First-principles data

WMo<sub>2</sub>Pt (#131) was studied in r²SCAN+D3(BJ)-ATM+SOC, where its DOS within ~0.2 eV of E<sub>F</sub> equals 0.901 states/eV per atom. Ta<sub>4</sub>W<sub>2</sub>Mo<sub>3</sub> (#164) was studied in DFT (LDA), where its DOS within ~0.2 eV of E<sub>F</sub> equals 0.527 states/eV per atom.